Computed values

compound & space group & case & method & remark & result \\
\hline
Y-doped polar orthorhombic (Pca2_1) HfO$_2$ with Y on 6.25% of cation sites, compensating vacancies on 1.56% and uncompensated vacancies on 1.56% of the O sites & - & stress-free, one quasi-random Hf30Y2O62 cell, uniform polarization reversal with the polar and spacer layers swapping roles & r²SCAN+rVV10 & not checked against measurements & switching barrier E$_b$ 64.6 meV per formula unit; relative energy of the reversed state (initial state = 0, dopants not redistributed) 9.8 meV per formula unit; P$_s$ = ΔP/2 along the c axis 52.7 μC/cm2 \\
clean (110) surface of molybdenum & - & reaction MoOCl4 → MoOCl3* + Cl* at a full inhibitor layer of butanal (bound by butanal → C4H7O* + ½ H2; 5.9 per nm²), 1.54 nm² cell, gas at 10 Pa & transition-state theory on r²SCAN+rVV10 & not checked against measurements; an unconfirmed saddle; each molecule is taken to wait as the bound ion; the adsorbed precursor is ionized, so this holds only at about one per cell; the inhibitors move aside, over an unknown barrier; with estimated vibrations & lg(A/s⁻¹) for the forward reaction of the adsorbed reactant, T = 400 °C 12.2; log10[k(400 °C)/s⁻¹] for the adsorbed precursor state reacting -2.6 \\
gas-phase reaction e + MoO(NH$_2$)$_2$ → Mo(NH$_2$)$_2$ + O⁺ + 2e & - & - & B2GP-PLYP-D3(BJ)//ωB97X-D3(BJ) & not checked against measurements; a ground state's spin is unsure & thermochemical threshold at 0 K 20.46 eV \\
individual Co adatom on monolayer graphene & - & - & transition-state theory on PBEsol with r²SCAN+rVV10's prefactor & the same calculation in r2SCAN+rVV10 missed its lab check on barriers; the search for paths was incomplete; a saddle lies slightly off the traced path; functionals disagree on its spin & per-path rate constant for hopping in the lowest-barrier direction at 25 °C 46 s⁻¹; per-path rate constant for hopping in the lowest-barrier direction at 100 °C 7300 s⁻¹; per-path rate constant for hopping in the lowest-barrier direction at 250 °C 2.3e+06 s⁻¹; per-path rate constant for hopping in the lowest-barrier direction at 400 °C 5.7e+07 s⁻¹ \\
single Ni atom on free-standing ML 1H-WSe$_2$ with one empty Se column & - & - & RPBE on r²SCAN+rVV10 geometries & not checked against measurements & through-plane migration barrier across the sheet from the landing site 2.15 eV \\
InGaZnO$_4$ (amorphous, low density, 5.24 g/cm³) & - & O atom (bonded to 2 Ga and 1 Zn; 3.75 Å from the defect) at interstitial H (charge -1; as H on metal; nearest metals In at 1.7 Å, Ga at 3.1 Å, Ga at 3.5 Å, Zn at 3.7 Å and Ga at 3.7 Å) & r2SCAN meta-GGA & such values missed their lab check; a learned potential made the glass; usually not the lowest form at this charge; the sign means little, as η is near 1 & electric quadrupole coupling constant C_Q of the O-17 nucleus 5.08 MHz; electric-field-gradient (EFG) asymmetry η 0.97 \\
Rh & Fm-3m & jump of one solute Cu atom into a neighboring Rh vacancy, 2.69 Å jump with fractional vector 0, 0.5, 0.5 & LAK + a wind-force scattering model & the same calculation in r2SCAN missed its lab check; the calculated sign isn't robust; its sign is often wrong in transition metals & wind effective charge–resistivity product K for current along the hop direction (negative if the atom is pushed with the electrons) 4 μΩ cm \\
scandium–tin neutral-atom pair in isolation & - & lowest electronic state found, head-on collision, by centre-of-mass energy & scalar-relativistic MP2 & not checked against measurements & turning-point distance for a collision energy of 1000 eV 0.605 angstrom; turning-point distance for a collision energy of 3000 eV 0.4156 angstrom \\
the reaction SiHBr* → SiBr* + H* on W(110) & - & - & RPBE//rev-vdW-DF2 & - & barrier height from the adsorbed reactant to the transition state 0.03 eV \\
pristine (111) facet of Cu & - & ordered monolayer of the sulfonic acid C6H6O3S (R-SO3H → RSO3* + ½ H2, R = phenyl), 5.21 molecules per nm², 2 per cell & rev-vdW-DF2 & this kind of calculation missed its lab check & monolayer thickness d between the uppermost atoms of the uncoated substrate and of the molecules, neglecting H 7.0 angstrom \\
AlN(10-10), with one NH2 on each top Al and one H on each top N & - & band of the rock of NH2 bonded to Al (mixed with the Al-N stretch of NH2 bonded to Al; motion of the slab's own bonds; 4 modes per cell) at the reacting site before the step N-H* + Hf(NEtMe)4 → N-Hf(NEtMe)3* + HNEtMe, 0.9 nm² cell & rev-vdW-DF2 & not checked against measurements; less sure, as it couples to atoms that were held & IR intensity per cell with the field normal to the surface 62 km/mol \\
hydrogen-passivated (2×1) reconstruction of the silicon (001) surface, outside the reaction site & - & reaction SiHCl3(g) → SiHCl2* + Cl* (dissociative adsorption; SiHCl2 goes to the P atom and Cl to the Si atom) at the two atoms of one dimer (bare Si and bare P), 2.36 nm² cell & r²SCAN+rVV10 & the saddle covers only part of the step & ZPE contribution to the surface reaction barrier E$_a$, referenced to the adsorbed reactant 0.00 eV; ZPE(TS) − ZPE(separated reactants) 0.01 eV \\
gas-phase ion-pair dissociation e⁻ + TaH$_2$Cl$_3$ → TaH$_2$Cl$_2$⁺ + Cl⁻ + e⁻ & - & - & PBE0-D3(BJ)//ωB97X-D3(BJ) & not checked against measurements & thermochemical threshold at 0 K 8.38 eV \\
lone rhenium atom on a free-standing one-layer h-BN membrane with a 21.8° pentagon/heptagon tilt grain boundary of the B-B bonded type & - & - & RPBE on r²SCAN+rVV10 geometries & the same calculation in r2SCAN+rVV10 missed its lab check; a second code binds it more weakly & depth of the deepest binding site below the free-atom energy (positive if bound) 0.94 eV; energy at the penetration transition state, referenced to the free atom 0.92 eV \\
Ga$_2$O$_3$ glass & - & one H2 molecule, at one cell's lowest site, centred 2.31 Å from the nearest atom of the undisturbed glass, closest contact H to O 2.18 Å, at rest & r²SCAN+rVV10 & a learned potential made the glass; for the intact gas, which may also react with the glass; a lower site may be missing & molecular Bader charge -0.01 e; intramolecular bond length 0.745 angstrom; largest atomic displacement u$_{max}$ (glass atoms only) 0.20 angstrom; strain energy of the glass network 0.07 eV \\
rock-salt TiN & Fm-3m & Y on Ti's site & RPBE & not checked against measurements & isotropic elastic dipole (positive for lattice expansion) 16.0 eV \\
a-HfO$_2$ with an OH site density of 6.7 sites/nm² & - & reaction C4H4N* + H2O → pyrrole + OH* at a full inhibitor layer of pyrrole (bound by pyrrole + OH* → C4H4N* + H2O; 3.3 per nm²), 1.19 nm² cell, gas at 10 Pa & transition-state theory on r²SCAN+rVV10 & this method missed its lab check on layers' densities and losses; a higher saddle may lie on the way; one patch of a glass that a learned potential made; the loss may only thin the layer & log10(net TOF / s⁻¹) at 150 °C, without competing reactions 4.4; log10(net TOF / s⁻¹) at 250 °C, without competing reactions 4.0; log10(net TOF / s⁻¹) at 350 °C, without competing reactions 3.4; log10(net TOF / s⁻¹) at 450 °C, without competing reactions 3.0 \\
β-Ga2O3 (C2/m) with Nb on 4.17% of the Ga sites (1.6×10²¹ cm⁻³) & - & periodic array of neutral dopants, site beside 6 O, at the undoped r2SCAN lattice, site symmetry m, no spin-orbit coupling & TASK on r²SCAN geometries & the same calculation in HSE06 missed its lab check; dopant states pin the Fermi level, so the carrier count is an estimate & calculated doped-minus-undoped band gap difference using the host-like band edges 0.156 eV \\
aqueous Si–N bond cleavage in Si(NH$_2$)(OH)$_2$-N(SiH$_3$)$_2$ (Si3N4 cluster model) by H2O with the assistance of H$_3$PO$_4$ & - & 3 further explicit waters, etchant at 1 mol/L, associative path & ωB97M-V/SMD//B3LYP-D4 & this method missed its lab check & ΔE$_{elec}$ of the reactant complex vs. separated reactants -84.6 kJ/mol; ΔE$_{elec}$ of TS1 (Si-O formation) vs. separated reactants -58.4 kJ/mol; electronic energy change from the separated reactants to the first intermediate (adduct) -75.1 kJ/mol; ΔE(TS2, H transfer) relative to separated reactants -70.5 kJ/mol; E$_{el}$(INT2, adduct) − E$_{el}$(separated reactants) -71.2 kJ/mol; electronic energy of TS3 (H transfer) relative to the separated reactants -62.1 kJ/mol \\
polar Pca2₁ Hf$_{0.5}$Zr$_{0.5}$O$_2$ containing Ni on 9.38% of cation sites together with compensating O-site vacancies on 4.69% of O sites & - & stress-free, one quasi-random Zr15Hf14Ni3O61 cell, uniform polarization reversal with oxygen crossing the cation planes, through Pbcm & DFT-LDA & not checked against measurements & switching barrier E$_b$ 135.4 meV per formula unit; relative energy of the reversed state (initial state = 0, dopants not redistributed) 38.1 meV per formula unit \\
Si(111) with one Cl bonded to every outermost Si atom & - & etch step Cl2(g) → Cl (held as an anion, near the surface but with no covalent bond to it) + Cl (on its neighbour Si and a further Si), with the surface's Si-Si parted (the first reaction of Cl2 near the Si-Si back bond of (*Si)3SiCl), 1.15 nm² cell & transition-state theory on rev-vdW-DF2//r²SCAN+rVV10 & r2SCAN+rVV10 missed its lab check on barriers; another bond may react more easily & log10 of the rate per empty site in s⁻¹ for gas-phase reactant at 1 Torr crossing the barrier at 25 °C -21.6; log10 of the rate per empty site in s⁻¹ for gas-phase reactant at 1 Torr crossing the barrier at 250 °C -11.3; log10 of the rate per empty site in s⁻¹ for gas-phase reactant at 1 Torr crossing the barrier at 600 °C -5.6; log10 of the first-order rate constant in s⁻¹ for reaction of the adsorbed reactant at 25 °C -14.1 \\
gas-phase reaction Ti(NEtMe)4 → Ti(NHMe)(NEtMe)3 + C2H4 & - & - & transition-state theory on ωB97M(2)//PBE0-D3(BJ) & not checked against measurements & log10 of the high-pressure-limit rate constant in s⁻¹ at 200 °C -17.3; log10 of the high-pressure-limit rate constant in s⁻¹ at 300 °C -11.9; log10 of the high-pressure-limit rate constant in s⁻¹ at 400 °C -8.2 \\
the gas-phase reaction Al(CH3)2Cl → Al(CH3)Cl + CH3 & - & - & a collision-limit estimate on ωB97M(2)//PBE0-D3(BJ) with Lindemann falloff & not checked against measurements & common logarithm of an upper bound to k in s⁻¹ at 300 °C, N$_2$ bath gas at 100 Pa -14.4 \\
gaseous FeCl2(CO)3 & - & name: tricarbonyldichloroiron & r²SCAN-D4//ωB97X-D3(BJ) & a ground state's spin is unsure & E(triplet) − E(quintet) -0.37 eV; quintet-to-singlet electronic energy change -0.57 eV \\